Cs2MnS4 (Iba2) | r2SCAN | density: 3.42 g/cm³ | energy above competing phases: 87 meV/atom | cohesive energy: 3.32 eV/atom
rhombohedral NaMoTe₂ (R3̄m) | r2SCAN | density: 5.68 g/cm³ | cohesive energy: 3.29 eV/atom
tetragonal HgBeCrF₄ (P4/n) | r2SCAN | density: 4.81 g/cm³ | energy above competing phases: 59 meV/atom | cohesive energy: 4.23 eV/atom
triclinic CrHf(BO₃)₂ (P1̄) | r2SCAN+U | density: 5.61 g/cm³
rhombohedral ZnHfF₆ (R3̄) | PBE | density: 4.45 g/cm³ | energy above competing phases: -44 meV/atom | cohesive energy: 5.04 eV/atom
monoclinic K₃CoO₄ (C2/m) | r2SCAN+U | density: 2.89 g/cm³ | energy above competing phases: 65 meV/atom
Rb2AgPdCl6 (Fm-3m) | r2SCAN+rVV10 | density: 3.97 g/cm³ | cohesive energy: 3.13 eV/atom | states at Fermi level: 0.171 per eV per atom
tetragonal Hf₅NiOs₄ (P4/mmm) | r2SCAN | density: 16.84 g/cm³ | energy above competing phases: 30 meV/atom | cohesive energy: 7.58 eV/atom | states at Fermi level: 0.23 per eV per atom